DFT results

- gaseous Zr(C13H19)(C7H7) (C13H19 has SMILES C=C(C)[CH-]C1=CCC2CC1C2(C)C, C7H7 has SMILES C1=CC=C[CH-]C=C1), from the crystal with space group P212121, 4 formula units per primitive cell: rev-vdW-DF2 total dipole moment μ_tot 2.62 D, Zr-C bond length (avg.) 2.434 angstrom
- gaseous NiBr2: PBE0-D3(BJ) molecular dipole 0.00 D, HOMO level -8.67 eV, theoretical HOMO/LUMO gap, ΔEH-L 4.19 eV, zero-point energy (ZPE) 4.6 kJ/mol, standard absolute molar entropy, 298 K 305 J/(mol K), harmonic frequency of the strongest IR band 418 1/cm
- gaseous SiH2ClCH2CHCH2: ωB97X-D3(BJ) μ_tot 1.69 D
- gaseous BHMe2: PBE0-D3(BJ) molecular dipole 0.44 D, HOMO level -8.64 eV, theoretical HOMO/LUMO gap, ΔEH-L 8.03 eV, zero-point energy (ZPE) 221.5 kJ/mol, standard absolute molar entropy, 298 K 289 J/(mol K), harmonic frequency of the strongest IR band 1331 1/cm
- gaseous Mo(NtBu)2Br, name: bromobis(tert-butylimido)molybdenum: ωB97M-V without VV10//ωB97X-D3(BJ) μ_tot 3.84 D
- gaseous SnCl(OEt), name: chloro(ethoxo)tin: ωB97M-V without VV10//ωB97X-D3(BJ) μ_tot 1.73 D
- an isolated pair of neutral Al and In atoms, lowest electronic state found, positive if the In end is positive: scalar-relativistic r²SCAN dipole at 0.5 Å internuclear separation 1.09 D, dipole at 0.6 Å internuclear separation 1.95 D, dipole at 0.7 Å internuclear separation 1.72 D, dipole at 0.8 Å internuclear separation 1.03 D, dipole at 0.9 Å internuclear separation 0.22 D, dipole at 1 Å internuclear separation -0.41 D
- gaseous CuCp(thf), thf: tetrahydrofuran: PBE0-D3(BJ) molecular dipole 5.68 D, HOMO level -5.15 eV, theoretical HOMO/LUMO gap, ΔEH-L 4.67 eV, zero-point energy (ZPE) 529.6 kJ/mol, standard absolute molar entropy, 298 K 451 J/(mol K), harmonic frequency of the strongest IR band 741 1/cm
- gaseous SeCl(OiPr), name: chloro(isopropoxo)selenium: ωB97M-V without VV10//ωB97X-D3(BJ) μ_tot 2.18 D
- gaseous Si(NMe2)3(OAc): PBE0-D3(BJ) molecular dipole 1.81 D, HOMO level -6.27 eV, theoretical HOMO/LUMO gap, ΔEH-L 6.00 eV, zero-point energy (ZPE) 792.4 kJ/mol, standard absolute molar entropy, 298 K 592 J/(mol K), harmonic frequency of the strongest IR band 1032 1/cm
- isolated system of one neutral sulfur atom and one neutral arsenic atom, lowest electronic state found, positive if the As end is positive: scalar-relativistic r²SCAN dipole at 0.2 Å internuclear separation -0.14 D, dipole at 0.25 Å internuclear separation -2.01 D, dipole at 0.3 Å internuclear separation -3.31 D, dipole at 0.35 Å internuclear separation -2.74 D, dipole at 0.4 Å internuclear separation -1.75 D, dipole at 0.45 Å internuclear separation -1.98 D
- gaseous WO2(SiClF2)Cl: ωB97X-D3(BJ) (remark: a species has a lower, rearranged form) μ_tot 2.12 D
- gaseous AlMe(OSiMe3), name: methyl(trimethylsiloxo)aluminium: ωB97M-V without VV10//ωB97X-D3(BJ) μ_tot 0.23 D
- gaseous GaC9H21S3, the monomer of Ga2(C3H7S)6 (C3H7S has SMILES CC(C)[S-]), from the crystal with space group P-1, 1 formula unit per primitive cell, hypothetical packing copied from the Al analogue, an ordered model of a disordered crystal: rev-vdW-DF2 total dipole moment μ_tot 0.02 D
- gaseous [IrCl(cod)]2, cod: 1,5-cyclooctadiene: PBE0-D3(BJ) molecular dipole 0.01 D, HOMO level -5.91 eV, theoretical HOMO/LUMO gap, ΔEH-L 5.04 eV, zero-point energy (ZPE) 975.2 kJ/mol, standard absolute molar entropy, 298 K 607 J/(mol K), harmonic frequency of the strongest IR band 3025 1/cm
- an isolated pair of neutral F and Ba atoms, lowest electronic state found, positive if the Ba end is positive: scalar-relativistic r²SCAN dipole at 1.1 Å internuclear separation -1.84 D, dipole at 1.2 Å internuclear separation -2.41 D, dipole at 1.3 Å internuclear separation -2.51 D, dipole at 1.4 Å internuclear separation -2.20 D, dipole at 1.5 Å internuclear separation -1.65 D, dipole at 1.6 Å internuclear separation -0.99 D
- gaseous Sn(NH2), name: amidotin: ωB97M-V without VV10//ωB97X-D3(BJ) μ_tot 0.64 D
- gaseous Zr(OEt)3, name: triethoxozirconium: ωB97M-V without VV10//ωB97X-D3(BJ) μ_tot 0.40 D
- gaseous IrO3, name: iridium trioxide: ωB97M-V without VV10//ωB97X-D3(BJ) μ_tot 0.68 D
- gaseous NiCp2, name: bis(cyclopentadienyl)nickel: ωB97M-V without VV10//ωB97X-D3(BJ) μ_tot 0.00 D
- gaseous [Be(OMe)2]2: PBE0-D3(BJ) molecular dipole 0.01 D, HOMO level -7.30 eV, theoretical HOMO/LUMO gap, ΔEH-L 6.99 eV, zero-point energy (ZPE) 461.5 kJ/mol, standard absolute molar entropy, 298 K 502 J/(mol K), harmonic frequency of the strongest IR band 1319 1/cm
- gaseous Si(OH)(CH3)(OSiH3)2: ωB97X-D3(BJ) μ_tot 0.54 D
- gaseous AlMe(iBu), name: isobutyl(methyl)aluminium: ωB97M-V without VV10//ωB97X-D3(BJ) μ_tot 0.50 D
- gaseous Al(OMe)2, name: dimethoxoaluminium: ωB97M-V without VV10//ωB97X-D3(BJ) μ_tot 1.16 D
- isolated system of one neutral boron atom and one neutral aluminum atom, lowest electronic state found, positive if the Al end is positive: scalar-relativistic r²SCAN dipole at 0.3 Å internuclear separation -0.30 D, dipole at 0.35 Å internuclear separation 0.07 D, dipole at 0.4 Å internuclear separation 0.47 D, dipole at 0.45 Å internuclear separation 0.80 D, dipole at 0.5 Å internuclear separation 1.02 D, dipole at 0.6 Å internuclear separation 1.24 D
- gaseous Sc(SH)3: PBE0-D3(BJ) molecular dipole 0.04 D, HOMO level -7.84 eV, theoretical HOMO/LUMO gap, ΔEH-L 5.28 eV, zero-point energy (ZPE) 67.0 kJ/mol, standard absolute molar entropy, 298 K 381 J/(mol K), harmonic frequency of the strongest IR band 389 1/cm
- gaseous Mo(N(SiH3)2)(N(CH3)2)3: ωB97X-D3(BJ) μ_tot 2.63 D
- gaseous GeMe2(NH2), name: amidodimethylgermanium: ωB97M-V without VV10//ωB97X-D3(BJ) μ_tot 0.39 D
- gaseous Ga(CH3O)(CH3)2: ωB97X-D3(BJ) μ_tot 1.68 D
- isolated system of one neutral titanium atom and one neutral nickel atom, lowest electronic state found, positive if the Ni end is positive: scalar-relativistic r²SCAN dipole at 1.8 Å internuclear separation -1.52 D
- gaseous SiClI3, name: chlorotriiodosilane: ωB97M-V without VV10//ωB97X-D3(BJ) μ_tot 0.40 D
- gaseous MoCl5(OH): PBE0-D3(BJ) molecular dipole 1.55 D, HOMO level -8.88 eV, theoretical HOMO/LUMO gap, ΔEH-L 3.25 eV, zero-point energy (ZPE) 53.6 kJ/mol, standard absolute molar entropy, 298 K 434 J/(mol K), harmonic frequency of the strongest IR band 656 1/cm